Calculated properties

Rb2Be2BrCl5 (space group Cm)
functional: DFT-r2SCAN
formation energy: -1.89 eV per atom

rhombohedral SrAu₄P₂ (space group R3̄m)
functional: DFT (LDA)
remark: doubtful: it includes the strain energy of another functional's geometry
formation energy: -0.28 eV per atom

monoclinic Mg₂Zn₃Se₃TeS (space group Cm)
functional: MACE-MPA-0+D3(BJ) (machine-learned potential)
formation energy: -0.84 eV per atom

Sc2CdO4 (space group R3m)
functional: DFT (LDA)
formation energy: -3.02 eV per atom

cubic Ti₃Mo₅ (space group Im3̄m)
functional: PET-OMat-S (machine-learned potential)
formation energy: -0.07 eV per atom

tetragonal Sc₄TiC₄ (space group I4/m)
functional: DFT (LDA)
remark: doubtful: it includes the strain energy of another functional's geometry
formation energy: -0.45 eV per atom

GaB4As4Sb (space group Imm2)
functional: DFT-r2SCAN
formation energy: 0.03 eV per atom

cubic Ti₃TaO (space group Pm3̄m)
functional: MACE-MPA-0 (machine-learned potential)
formation energy: -1.05 eV per atom

In3AuO6 (space group P-1)
functional: MACE-MPA-0 (machine-learned potential)
formation energy: -1.32 eV per atom

tetragonal Zr₃TiAg₂Cu₂ (space group I4mm)
functional: DFT-PBEsol
formation energy: -0.10 eV per atom

Na2SICl3Br2 (space group Fmm2)
functional: DFT (LDA)
remark: doubtful: it relaxed to a cell whose proportions differ from the given one's by over 8%
formation energy: -0.99 eV per atom

monoclinic Mg₂Y₂Cu₂AsP₃ (space group Cm)
functional: DFT-PBEsol
formation energy: -0.90 eV per atom

tetragonal CoAuSn (space group I4/mmm)
functional: DFT-r2SCAN
formation energy: 0.17 eV per atom

Pb5STe4 (space group R3m)
functional: MS1
remark: doubtful: it includes the strain energy of another functional's geometry
formation energy: -0.22 eV per atom

tetragonal Na₂KPO₄ (space group I4̄2m)
functional: MACE-MPA-0 (machine-learned potential)
formation energy: -2.33 eV per atom

cubic Ba₂CuSeO₆ (space group Fm3̄m)
functional: GAM
formation energy: -1.25 eV per atom

tetragonal IrNiSi (space group P4₂/mmc)
functional: DFT-r2SCAN
formation energy: -0.54 eV per atom

C3GeSi10 (space group R3m)
functional: DFT-HSE06
remark: doubtful: it includes the strain energy of another functional's geometry
formation energy: 0.39 eV per atom

Cs2SrZnBr6 (space group Fm-3m)
functional: MACE-MPA-0 (machine-learned potential)
formation energy: -1.76 eV per atom

hexagonal Ti₆Al₂C (space group P6̄2m)
functional: DFT (LDA)
formation energy: -0.37 eV per atom

orthorhombic Nb₂MoAl (space group Ama2)
functional: DFT-PBEsol
formation energy: -0.21 eV per atom

rhombohedral CsNa₂InCl₆ (space group R3)
functional: DFT-HSE06
formation energy: -1.70 eV per atom

Sr4Sn4As3P (space group Cm)
functional: DFT-r2SCAN
formation energy: -0.69 eV per atom

hexagonal CaYPd₄Al₂ (space group P6̄m2)
functional: DFT-r2SCAN
formation energy: -0.89 eV per atom

Na2GeBr3Cl (space group Amm2)
functional: DFT-PBEsol
formation energy: -1.30 eV per atom

LuZr3 (space group Pmm2)
functional: DFT-HSE06
remark: doubtful: it includes the strain energy of another functional's geometry
formation energy: 0.02 eV per atom

hexagonal MnSi₂ (space group P6₄22)
functional: DFT-r2SCAN
formation energy: -0.14 eV per atom

tetragonal Zr₄TiCu (space group P4/mmm)
functional: rMS-RPBEl
remark: doubtful: it includes the strain energy of another functional's geometry
formation energy: -0.03 eV per atom

Ga5N3P2 (space group R-3m)
functional: PET-OMAD-S (machine-learned potential)
formation energy: 0.01 eV per atom

PtAuIn2 (space group P-3m1)
functional: DFT-PBEsol
formation energy: -0.37 eV per atom

tetragonal RbNaMg₂As₂ (space group P4mm)
functional: DFT-r2SCAN
formation energy: -0.79 eV per atom

trigonal MgHg₂S₃ (space group P3m1)
functional: PET-OMAD-S (machine-learned potential)
formation energy: -0.60 eV per atom